Calculated properties

HSE run on wurtzite gallium(III) nitride, Zn-on-Ga substitution next to a Mg-on-Ga substitution, most stable geometry for each charge state (remark: the pair may not be bound; its two charges lie on unlike sites or axes; not checked against measurements) finished: transition level above valence band (-1/-2) = 1.06 eV, pressure coefficient of the transition level's height above the valence band (-1/-2) = 3 meV/GPa, pressure coefficient of the transition level's depth below the conduction band (-1/-2) = 35 meV/GPa
B3LYP-D4/C-PCM run on third intermediate in the aqueous cleavage of the B-N bond of B(NH2)2-NHB(NH2)2 (a cluster model of boron nitride) by water, 3 further explicit waters, in pure water, associative path; at this point: adduct finished: B-N distance (bond to the leaving group) = 1.656 Å, B-O distance (new bond) = 1.483 Å, angle between the new bond and the bond to the leaving group = 106 degrees
r2SCAN+rVV10 run on otherwise H-terminated 3C-SiC(001)-(2×1) surface, reaction H2(g) + Cl* → H* + HCl(g) (exchange with a surface group; the two bonds swap partners) at a surface Si atom, neighbouring Si site occupied by H, cell area 1.52 nm² (remark: not checked against measurements) finished: activation barrier (from the adsorbed state) = 2.10 eV, transition-state energy (relative to the separated reactants) = 2.07 eV, reverse barrier (from the adsorbed products) = 1.39 eV
optB88-vdW//rev-vdW-DF2 run on decomposition of surface-bound MoO₂F₂ to surface-bound MoOF₂ and O on Mo(110) with 3.6 coadsorbed C₂H₅ per nm², A = 1.12 nm² (remark: the same calculation in rev-vdW-DF2 missed its lab check on clean surfaces' barriers; the layer rearranges into a higher form than its reference, and a lower one may exist; the clean surface was searched harder than the layer) finished: energy of the transition state less that on the clean surface, both relative to the gas = 0.15 eV
GGA-PBEsol run on metallic rhodium (Rh) (space group #225), single vacancy next to interstitial N (remark: not checked against measurements) finished: formation energy relative to that of N's most stable site = 1.17 eV
HISS run on oxygen vacancy in amorphous In–Ga–O (In:Ga = 1:1), 180-atom supercell, sample 2 (remark: a learned potential made the glass; not checked against measurements) finished: transition level below conduction band (+2/0, between each charge's most stable site) = 0.06 eV
HSE run on Si on Hf's site near the interface of Hf0.5Zr0.5O2/SiO2 on Si(001), 0.9 Å into the amorphous Hf0.5Zr0.5O2 from interface 2, the first interface of SiO2 with Hf0.5Zr0.5O2, at a site bonded to 6 O (remark: one site in one model) finished: net spin moment (charge state 0) = 0.00 μB, length of the Si atom's shortest bond, to O (charge state 0) = 1.583 Å, intrinsic atomic orbital (IAO) charge of the Si atom (charge state 0) = 1.77 e
optB88-vdW//rev-vdW-DF2 run on SiHCl₃/Si-terminated Mo₃Si(110) with an O precoverage of 16.3 nm⁻², A = 1.35 nm² (remark: the same calculation in rev-vdW-DF2 missed its lab check on clean surfaces; the surface itself rearranges; the layer rearranges into a lower form than its reference; the search may have missed a lower arrangement of the layer; may include a further rebuilding of the surface) finished: adsorption energy (negative if bound) = -0.54 eV